Simulation summary

[DFT-HSE06] TaGe2 [P6222]: DOS within ~0.4 eV of E_F = 0.263 states/eV per atom
[r²SCAN+D3(BJ)] ZrTiAg8 [C2/m]: DOS within ~0.4 eV of E_F = 0.467 states/eV per atom, energy of mixing ΔE_mix (reference states: ZrAg₄ and TiAg₄, both in space group Immm) = 1.774 meV atom⁻¹
[optB88-vdW] Sc₃Zr [#12], neutral interstitial nitrogen atom, supercell of 32 atoms: DOS within ~0.4 eV of E_F = 1.507 states/eV per atom
[DFT-r2SCAN] Mo4AlGeC2 [Amm2]: DOS within ~0.4 eV of E_F = 0.567 states/eV per atom
[DFT-PBEsol] Li14MnCuO9 [P3], neutral Li vacancy (site 4 of 6), 25-atom cell: DOS within ~0.4 eV of E_F = 0.341 states/eV per atom, largest on-site spin moment = 2.274 μB
[DFT-PBEsol] Ta₂S₃ [#182], antimony incorporated on the tantalum sublattice (site 1 of 3), substituted fraction x = 1/24: DOS within ~0.4 eV of E_F = 0.423 states/eV per atom
[DFT-PBEsol] ZrNb3C4 [R-3m]: DOS within ~0.4 eV of E_F = 0.334 states/eV per atom
[HSE12s] Hf₂Cr₃Si [#194], niobium incorporated on the hafnium sublattice, substituted fraction x = 1/12: DOS within ~0.4 eV of E_F = 0.634 states/eV per atom
[DFT-r2SCAN] NiGa₄Al [#140], indium incorporated on the gallium sublattice, substituted fraction x = 1/16 (remark: doubtful): DOS within ~0.4 eV of E_F = 0.202 states/eV per atom
[DFT-HSE06] Zr₂MnZn [#123], neutral vacancy on the zinc sublattice, supercell of 32 atoms: DOS within ~0.4 eV of E_F = 0.593 states/eV per atom
[vdW-DF2] LaPdNiSb2 [P4/nmm], neutral Ni vacancy, 30-atom cell: DOS within ~0.4 eV of E_F = 0.487 states/eV per atom
[vdW-DF] ScNi₂Au [#123] (remark: doubtful): DOS within ~0.4 eV of E_F = 0.403 states/eV per atom